Formula, Space group, Case, Functional, Remark, Result
cesium thallium gallium chloride (Cs2TlGaCl6), Fm-3m, -, rVV10, -, cell volume per atom 31.4 Å³ per atom
CdZn7S4Se4, P3m1, -, MN12-SX, -, computed minimum direct band gap 1.769 eV
Y2Sc2CSn2, I4/mmm, -, PET-OMAD-S (machine-learned potential), -, lowest zone-center optical phonon frequency (negative if imaginary) 84.91 cm⁻¹
Fr2Li3I2Br3, C2/m, -, r2SCAN+D3(BJ)-ATM, -, formation energy from the elements -1.87 eV atom⁻¹
WNbS2Se2, Amm2, -, HSE06+D3(BJ), -, density of states N(E) averaged over approximately EF ± 0.4 eV 0.376 states/eV per atom
V-Ru-Ni-Au compound VRuNiAu, Pmmm, -, PET-OMat-S (machine-learned potential), without LO-TO splitting, highest Γ-point phonon frequency 239 cm⁻¹
CTe2 (carbon ditelluride), Pa-3, under an applied pressure of 3 GPa, rVV10, without LO-TO splitting, highest Γ-point phonon frequency 1044 cm⁻¹
Rh-Ag compound RhAg, Pm-3m, -, LDA+SOC, -, density of states N(E) averaged over approximately EF ± 0.2 eV 1.660 states/eV per atom; average electron speed at the Fermi level 2.735 10⁵ m/s; largest local spin magnetic moment μ_spin 0.628 μB
Ga2SbS4, I4/m, +1.6% (001) biaxial strain, HSE06, "doubtful: a missing or small moment may come from starting with too little spin, or none", density of states N(E) averaged over approximately EF ± 0.2 eV 0.688 states/eV per atom
AlGaAsSb, Cc, -, B3PW91, doubtful: it includes the strain energy of another functional's geometry, Al2AsSb–Ga2AsSb mixing energy (I-42d endmembers as reference) 2.900 meV per atom
Al3PAs2, I-4m2, -1% (001) biaxial strain, r2SCAN, -, out-of-plane strain ε⊥ for the (001) orientation 0.953 %
Cu6SnWSe4S4, Imm2, -, r2SCAN, -, formation energy from the elements -0.44 eV atom⁻¹
Sn4SSeTe2, Pmm2, -, MS-B86bl, -, computed energy band gap 0.00 eV
niobium manganese telluride (NbMnTe4), P2/m, keeping the IrMnTe4 lattice, rVV10, -, lowest zone-center optical phonon frequency (negative if imaginary) 59.41 cm⁻¹
scandium lanthanum bismuth oxide (Sc4La3BiO12), P1, +1% (001) biaxial strain, PET-MAD-S 1.6 (machine-learned potential), -, E_strain 2.043 meV per atom; half-trace of the in-plane stress tensor (compression negative) 2.304 GPa
Cs2NaLuCl6 double perovskite, Fm-3m, -, HSE06, -, computed energy band gap 6.75 eV
GaAl4As4Sb, Imm2, -, GFN1-xTB (tight binding), -, cell volume per atom 22.9 Å³ per atom
InGa3PSb3, P3m1, -3% uniaxial strain along [1-100], PBEsol+D3(BJ), -, computed energy band gap 0.00 eV
InGa2SbAs2, Cm, -, HSE12, -, computed energy band gap 0.85 eV
magnesium palladium selenide (MgPd5Se), P4/mmm, -, r2SCAN, -, ρ(300 K) 27.3 uOhm cm
Cd2Si2PSbAs2, C2, +1% uniaxial strain along [010], PBEsol, -, computed energy band gap 0.50 eV
Y-Ru-Zn compound Y3RuZn2, P4/mmm, -, PBEsol, -, "C33 106.7 GPa; C44 43.65 GPa; polarization-averaged intraband plasma energy 4.423 eV; basal-plane Drude plasma energy ħω_p 4.678 eV; ħω_p,c 3.865 eV; ρ0λ averaged over transport directions 11.40 10⁻¹⁶ Ω m²"
Na4H2O2BrCl, Pm, -, r2SCAN+D4, -, cell volume per atom 15.7 Å³ per atom
Sr2Mg3O5, Immm, -, r2SCAN, -, lowest zone-center optical phonon frequency (negative if imaginary) -89.70 cm⁻¹